DFT (PBEsol) run on Ir(111) with Ni in a quarter of its top layer (remark: the added element's arrangement is assumed) finished: E_d − E_F (outermost-layer Ir atoms) = -2.12 eV, E_d − E_F (outermost-layer Ni atoms) = -1.50 eV